First-principles data

At the HSE06 level, Sr4FeSnO8 (P4/mmm) shows a theoretical band gap of 0.00 eV. At the r2SCAN level, Ag2 Al1 La3 (P4/mmm, No. 123) shows a reflectance (450 nm) of 53 %, a reflectance (550 nm) of 55 %, a reflectance (633 nm) of 59 % and a reflectance (650 nm) of 60 %. According to r2SCAN, Ce1 Ge2 Ni2 Sc1 (P-3m1, No. 164) has a theoretical band gap of 0.00 eV. At the r2SCAN+SOC level, Y2MgS4 (Pnma) shows a valence spin splitting of 0.00 meV, a valence spin splitting coefficient α of 0.00 eV Å, a conduction spin splitting of 0.00 meV and a conduction spin splitting coefficient α of 0.00 eV Å. At the r2SCAN level, Au1 Pt1 Zn2 (Pmm2, No. 25) shows a permittivity at 633 nm (ε1) of -11 and a permittivity at 633 nm (ε2) of 9.9. According to r2SCAN, As1 Cr5 Rh6 (Immm, No. 71) (remark: metallic, and in good metals electrons carry most of the heat) has a bulk over shear modulus of 1.93, a longitudinal sound speed of 5.84 km/s, a transverse sound speed of 3.23 km/s, a mean sound speed of 3.60 km/s, a Debye temperature of 448 K and a minimum lattice thermal conductivity of 1.2 W/(m K). At the r2SCAN+rVV10 level, C13H11NO5S (P-1) shows an electrons per atom (filled shells, C 2p) of 2.6, a band centre from the valence band top (filled shells, C 2p) of -4.65 eV, an electrons per atom (filled shells, H 1s) of 0.7, a band centre from the valence band top (filled shells, H 1s) of -5.06 eV, an electrons per atom (filled shells, O 2p) of 4.5 and a band centre from the valence band top (filled shells, O 2p) of -3.55 eV. According to r2SCAN, Al2 Ba1 Ge2 Li2 (R-3m, No. 166) has a plasma frequency of 2.05 eV, a rms Fermi velocity of 4.86 ×10⁵ m/s, a resistivity times mean free path of 60.3 ×10⁻¹⁶ Ω m², a lowest plasma frequency of 1.68 eV, a highest plasma frequency of 2.22 eV and a resistivity times mean free path along best axis of 49.6 ×10⁻¹⁶ Ω m².